Compound & Symmetry & Method & Mean interband ε″ (800–2500 nm) \\
\hline
Pt2IrTe6 & C2/m & r2SCAN+rVV10 & 18 \\
Y2ScCu4Si4 & Immm & r²SCAN & 20 \\
Sr$_2$Al$_3$Ge & Pmm2 & r²SCAN & 9.6 \\
MgZrSb & P4/nmm & r²SCAN & 3.0 \\